DFT results

compound	space group	method	maximum polar-mode LO frequency ωLO [1/cm]
GeAs4Se8	No. 216	r2SCAN and r2SCAN+rVV10	272